Crystal  Symmetry  Case  Theory  Remark  Minimum Mo–Se interatomic distance in charge state +1 [Å]  Distance of the Mo atom from the lattice site, charge +1 [Å]
rock-salt PbSe  Fm-3m  Mo on Pb's site  HSE06  this charge state isn't settled  2.65  0.02